Crystal & Symmetry & Method & Remark & Magnetic moment per atom [μB/atom] & measured \\
\hline
rock-salt potassium bromide & - & r2SCAN & - & 0.00 & - \\
ScS2 & Immm & PBE & - & 0.00 & - \\
monoclinic AuCuO$_3$ & Cc & r2SCAN+rVV10 & - & 0.00 & - \\
hexagonal SnCuTb$_3$S$_7$ & P6$_3$ & r2SCAN & 4f moments left out & 0.00 & - \\
trigonal TaNa$_3$Br$_2$F$_6$ & P$\bar{3}$ & r2SCAN+rVV10 & - & 0.00 & - \\
tetragonal AgBaSF & P4/nmm & r2SCAN & - & 0.00 & - \\
cubic Al$_3$Np & Pm$\bar{3}$m & r2SCAN & - & 0.00 & - \\
L21 AlMnAu$_2$ & - & r2SCAN & - & 1.03 & saturation moment per atom 0.775 μB \\
monoclinic HgCa$_2$Br$_6$ & C2/m & rev-vdW-DF2 & - & 0.00 & - \\
tetragonal RbInO$_4$H$_4$ & I$\bar{4}$ & r2SCAN & - & 0.00 & - \\
Tl3AlF6 & C2/m & r2SCAN+rVV10 & - & 0.00 & - \\
sodium sulphate-III & - & r2SCAN & - & 0.00 & - \\
tetragonal Pt$_2$KP & P4/nmm & r2SCAN & - & 0.00 & - \\
cubic ZnCu$_2$Zr & Fm$\bar{3}$m & r2SCAN+rVV10 & - & 0.00 & - \\
rhombohedral Al$_3$GaP$_2$Se$_2$ & R3m & optB86b-vdW & - & 0.00 & - \\
orthorhombic Ni$_2$YSi & Pnma & r2SCAN & - & 0.00 & - \\